{"formula": "trigonal AgSnSb", "sg": "P3m1", "xc": "r2SCAN", "N(E) within ~0.2 eV of EF [states/eV per atom]": 0.421, "Fermi-surface average of vF [10⁵ m/s]": 8.556}